DFT results

formula, space group, case, measured, method, remark, result
(0 0 1) AlTaO4 surface, C2/m, 6.2-Å-thick slab, -, PBE, -, mean NN distance 1.878 Å; film thickness measured between the outermost atomic centers 4.635 Å; smallest interatomic separation 1.810 Å
fluorite CeO2, -, -, band gap 3.2 eV (approximate value), PBE, -, calculated electronic band gap 1.8 eV
(0 0 1) orthorhombic WP surface, -, 6.3-Å-thick slab, -, PBE, -, DOS within ~0.2 eV of E_F 0.831 states/eV per atom
ordered Hf0.75Zr0.25SiSe0.5S0.5, Cm, "neutral Se on the S site (Se_S), simulation box of 48 atoms", -, PBEsol, -, mean outward displacement of first-shell atoms from the defect site 0.039 Å; max. displacement of host atoms 0.040 Å
(0 0 1) Ti2Ag surface, I4/mmm, 11.8-Å-thick slab, -, LDA, -, work function Φ 4.3 eV
(1 0 1) Co2B surface, I4/mcm, 6.4-Å-thick slab, -, LDA, -, work function Φ 5.1 eV
ordered In0.5Al0.5GaO3, R3, -, -, PBE+D3(BJ), -, calculated electronic band gap 2.6 eV
(1 1 0) fluorite-type NiSi2 surface, -, 5.8-Å-thick slab, -, PBE, -, mean NN distance 2.338 Å; film thickness measured between the outermost atomic centers 3.978 Å; smallest interatomic separation 2.314 Å
galena (PbS), -, "(0 0 1) facet, 8.9-Å-thick slab", -, PBE, doubtful: it includes the strain energy of another functional's geometry, E_surf 0.2 J m⁻²
AcH2, Fm-3m, -, -, r²SCAN, -, DOS within ~0.4 eV of E_F 0.279 states/eV per atom
TiTaSi4, F222, -, -, PBEsol, -, DOS within ~0.4 eV of E_F 0.275 states/eV per atom
Mn2P2As3Br2Cl, Cm, -, -, rev-vdW-DF2, -, enthalpy of formation -0.2 eV/atom
Co3NiSi8, Pm-3m, "Ag replacing Ni (Ag_Ni), sublattice concentration 1/4", -, LDA, -, DOS within ~0.4 eV of E_F 0.281 states/eV per atom
(1 0 0) ordered Mg0.5Zn0.5O surface, Cmmm, 11.6-Å-thick slab, -, r²SCAN, -, work function Φ 6.0 eV
HfSiC2, R3m, "neutral interstitial H (H_i), 28-atom host supercell, chemical potentials taken from the elemental phases", -, LDA, doubtful: it includes the strain energy of another functional's geometry, E_f 0.4 eV
rock-salt rubidium hydride, "Fm-3m, cubic", "K at the Rb position, 1 of 27 replaced", -, LDA, doubtful: it includes the strain energy of another functional's geometry, substitution energy 0.0 eV
(10-11) PtTe surface, R-3m, 13.5-Å-thick slab, -, PBEsol, -, mean NN distance 2.567 Å; film thickness measured between the outermost atomic centers 13.99 Å; smallest interatomic separation 2.555 Å
ordered Ga0.6Al0.4As0.2Sb0.8, Cm, -, -, PBEsol, -, hole effective mass m_h* harmonically averaged over directions 0.088 m0
TiNbSi4, Amm2, "neutral Si vacancy (V_Si) (site 1 of 4), 30-atom host supercell, chemical potentials taken from the elemental phases", -, rev-vdW-DF2, doubtful: it includes the strain energy of another functional's geometry, E_f -0.3 eV
D03 Fe3Co, -, -, -, PBE, -, ν_VRH 0.286; polycrystalline longitudinal elastic wave velocity v_l 6.221 km s⁻¹; transverse acoustic velocity v_T in polycrystalline form 3.404 km s⁻¹; Debye temperature from elastic constants 500.5 K
ZrTiO4, I41/a, -, -, r²SCAN, -, atomic volume 11 Å³ per atom
ordered Sn0.75Ge0.25Se2, P-3m1, "atomically thin sheet, 1L nanosheet", -, r2SCAN+rVV10, -, electron affinity χ 5.5 eV
ScIn3C3, P-6m2, -, -, r²SCAN, -, enthalpy of formation 0.9 eV/atom
(0 0 1) Zr2TaC3 surface, I4/mmm, 6.9-Å-thick slab, -, PBEsol, -, work function Φ 3.3 eV
Al5Ga3PAs7, Cm, -, -, revPBE, -, mixing energy relative to Ga8PAs7 and Al8PAs7 in the Cm structure 3.621 meV per atom
In2Ga3AlSb6, P3m1, "neutral In vacancy (V_In) (site 1 of 2), simulation box of 36 atoms", -, LDA, "doubtful: the moment doesn't fit the electron count, so bands are partly filled on this k-mesh", M_tot per cell 0.640 μB; largest single-site spin moment (m_max) 0.117 μB
PtPdSi2, Pmc2_1, -, -, PET-OMat-S (machine-learned potential), -, minimum optical phonon frequency ω_min at the Γ point (imaginary modes negative) 36.57 cm^-1
(0 1 0) TaGeSi surface, Fdd2, 6.5-Å-thick slab, -, LDA, -, work function Φ 4.5 eV
ordered Cd0.25Zn0.75O, Pm, "Cu replacing Zn (Cu_Zn) (site 1 of 3), sublattice concentration 1/12", -, PBEsol, -, lattice constant a 5.329 Å; b 3.290 Å; lattice parameter c 5.820 Å; average distance from the dopant site to its 4 nearest neighbors 1.983 Å; relative change in volume per atom -0.171 %
(1 1 1) delta-TiH2 surface, -, 12.8-Å-thick slab, -, LDA, doubtful: it includes the strain energy of another functional's geometry, E_surf 1.9 J m⁻²
GeS, -, sheet, -, PBE, -, valence band maximum below the vacuum level 5.1 eV
TaTi3Si4, Pmmm, "Ge replacing Si (Ge_Si) (site 2 of 2), sublattice concentration 1/16", -, PBEsol, -, DOS within ~0.4 eV of E_F 0.590 states/eV per atom